Formula  System  Functional  Remark  Energy of the transition state with respect to the separated reactants [eV]  Activation energy from the adsorbed state [eV]
amorphous SiO$_2$ surface with an OH density of 4.1 nm⁻²  reaction [C4H12NSi]* + Ru(dmbd)(CO)3 → [C4H12NSi]Ru(dmbd)(CO)2* + CO (Ru(dmbd)(CO)3 = tricarbonyl(2,3-dimethylbutadiene)ruthenium) at a full inhibitor layer of bis(dimethylamino)dimethylsilane (bound by SiMe2(NMe2)2 + H* → SiC4H12N* + C2H7N; 2.1 per nm²), A = 1.45 nm² per cell  ωB97M-V//r2SCAN+rVV10  not checked against measurements; an unconfirmed saddle; one patch of a glass that a learned potential made; the slab has a lower form  1.05  1.86